Simulation summary

When the gas-phase reaction Hf(CH3O)3Cp + cyclo[NHSiH2NHSiH2] → Hf(cyclo[NSiH2NHSiH2])(CH3O)3 + CpH (second reactant: a molecular model of a silazane ring of two Si; surface modeled: silicon nitride) is calculated with ωB97M-V//ωB97X-D3(BJ) (remark: not checked against measurements; a structure keeps a stray imaginary mode), the ΔH of reaction at 298 K is 49.9 kJ/mol, the reaction free energy ΔG at 100 °C and 1 bar is 40.1 kJ/mol, the reaction free energy ΔG at 200 °C and 1 bar is 38.5 kJ/mol, the reaction free energy ΔG at 300 °C and 1 bar is 37.1 kJ/mol and the reaction free energy ΔG at 400 °C and 1 bar is 36.0 kJ/mol.